Computed values

## monoclinic HfO2 [P21/c], interstitial Ag, charge +1
r²SCAN results
remark: such values missed their lab check, which had only other elements; the frozen core may make Hf's shifts 10 to 20% too large
initial-state Hf 4f ΔBE referenced to the defect-free host (1 atom, distance to defect center 2.6 Å, algebraic minimum over 2 nonequivalent sites at that distance): 0.29 eV
initial-state Hf 4f core-level binding energy shift relative to the pristine crystal for an atom 2.6 Å from the defect center (higher value of 2 inequivalent site types at that distance): 0.39 eV
initial-state Hf 4f BE shift vs. pristine bulk (one atom, 2.8 Å from defect center): 0.29 eV
initial-state Hf 4f BE shift vs. pristine bulk (one atom, 2.9 Å from defect center): 0.34 eV
initial-state Hf 4f BE shift vs. pristine bulk (one atom, 3.1 Å from defect center): 0.23 eV
initial-state Hf 4f BE shift vs. pristine bulk (one atom, 3.2 Å from defect center): 0.37 eV